Simulation summary

Calculations on a (101)-oriented Y2GaAs surface (Cmcm, orthorhombic) with RPBE (remark: on (101), C next to Ga, O to Y) yield an activation barrier Ea for CO2(ads) dissociation calculated with the RPBE functional of 0.63 eV. With RPBE, we obtain for a (213)-oriented Ta5Ge3 surface (I4/mcm, tetragonal) (remark: on (213), next to Ta) an activation barrier Ea for CO2(ads) dissociation calculated with the RPBE functional of 0.29 eV and a RPBE energy of CO2 fragments coadsorbed on neighboring sites of -3.36 eV. With RPBE, we obtain for a (100)-oriented TaZnAl surface (Amm2, orthorhombic) (remark: on the Ta side of (100), C next to Ta, O to Al and Ta) an activation barrier Ea for CO2(ads) dissociation calculated with the RPBE functional of 0.15 eV and a RPBE energy of CO2 fragments coadsorbed on neighboring sites of -1.80 eV.